| crystal | symmetry | case | functional | remark | substitution energy [eV] |
|---|---|---|---|---|---|
| orthorhombic Sr₃PdP₄ | Immm | Na-for-Sr substitution (8-fold site), 1 in 12 | r2SCAN meta-GGA | - | 1.95 |
| rhombohedral Ni₃InSnSe₂ | R3̄m | P-for-Se substitution, 1 in 8 | DFT (PBEsol) | - | -0.11 |
| Sc2S | P63mc | Cl substituting for S, 1 in 8 | WC | doubtful: it includes the strain energy of another functional's geometry | 1.24 |
| TiMo2S6 | Cm | Bi substituting for Mo (site 2 of 2), 1 in 6 | TM | doubtful: it includes the strain energy of another functional's geometry | 4.33 |